First-principles data

YCrSeO6(10-12) surface (P-31c), outermost layer O, subsurface 2 O, O, CrSe and 2 O
functional: r²SCAN+U
occupied surface-state level above the bulk VBM: 1.18 eV
energy separation of unfilled surface states below the conduction-band bottom: 0.41 eV
tensile surface stress τ averaged over in-plane directions: 1.3 N/m

Sr6Y2Al4O15(001) surface (C2), outermost layer half a layer of Sr, subsurface O
functional: r2SCAN
occupied surface-state level above the bulk VBM: 1.08 eV
energy separation of unfilled surface states below the conduction-band bottom: 1.81 eV
tensile surface stress τ averaged over in-plane directions: -0.8 N/m

β-Zn2P2O7(010) surface (C2/m), outermost layer Zn, subsurface 2 O
functional: r2SCAN
occupied surface-state level above the bulk VBM: 0.11 eV
energy separation of unfilled surface states below the conduction-band bottom: 0.38 eV
tensile surface stress τ averaged over in-plane directions: 0.8 N/m

MgIrF6(0001) surface (R-3), outermost layer half a layer of Mg, subsurface 3 F
functional: r2SCAN
occupied surface-state level above the bulk VBM: 0.24 eV
tensile surface stress τ averaged over in-plane directions: -0.8 N/m

Sr3ScCrO6(11-20) surface (R-3c), outermost layer 2 Sr, subsurface 2 O
functional: r²SCAN+U
occupied surface-state level above the bulk VBM: 0.13 eV
tensile surface stress τ averaged over in-plane directions: 1.1 N/m

VB2O4(110) surface (C2/c), outermost layer O, subsurface B
functional: r²SCAN+U
occupied surface-state level above the bulk VBM: 0.11 eV
energy separation of unfilled surface states below the conduction-band bottom: 0.93 eV
tensile surface stress τ averaged over in-plane directions: 0.7 N/m

La2CrO6 (C2/c), (310) surface, ending in O over 4 O
functional: r2SCAN
occupied surface-state level above the bulk VBM: 0.31 eV
tensile surface stress τ averaged over in-plane directions: 1.8 N/m

6H-perovskite Ba3CaSb2O9(001) surface, outermost layer half a layer of Ca, subsurface O
functional: r2SCAN
occupied surface-state level above the bulk VBM: 0.21 eV
energy separation of unfilled surface states below the conduction-band bottom: 0.83 eV
tensile surface stress τ averaged over in-plane directions: -0.2 N/m